Simulation summary

At the GGA-PBEsol level, In12P6BiSb4As (Cm, No. 8) shows an energy of formation of -0.1 eV per atom.
According to GGA-PBE, Ba2PbTiO6 (P4mm) has an energy of formation of -2.4 eV per atom.
At the GGA-PBEsol level, AlVS4 (I-4, No. 82) shows an energy of formation of -0.7 eV per atom.
At the optB88-vdW level, ordered HfSe1.5Te0.5 (P3m1, No. 156) (remark: doubtful: it includes the strain energy of another functional's geometry) shows an energy of formation of -1.1 eV per atom.
According to SevenNet-l3i5 (machine-learned potential), Cu2TaN2Br (P-6m2, No. 187) has an energy of formation of -0.1 eV per atom.
At the r²SCAN level, Sn2Pb5Si (P3m1) shows an energy of formation of 0.3 eV per atom.
According to PBE+U, CsZnVF6 (Imma, No. 74) has an energy of formation of -3.0 eV per atom.
At the GGA-PBE level, TaNb2VO10 (Pm) shows an energy of formation of -2.6 eV per atom.
At the r²SCAN level, ordered InP0.2As0.8 (R3m, No. 160) (remark: doubtful: it includes the strain energy of another functional's geometry) shows an energy of formation of -0.4 eV per atom.
At the MACE-MPA-0 (machine-learned potential) level, LiNbSe3 (P4mm, No. 99) shows an energy of formation of -0.7 eV per atom.
At the AM05 level, Nb2Ge3C5 (R3m, No. 160) (remark: doubtful: it includes the strain energy of another functional's geometry) shows an energy of formation of 0.4 eV per atom.
At the r²SCAN level, AgSbSe2 (R-3m, No. 166) (remark: doubtful: it includes the strain energy of another functional's geometry) shows an energy of formation of -0.2 eV per atom. As measured, AgSbSe2 (Fm-3m) has a formation enthalpy of -91 kJ/mol (298 K, EMF).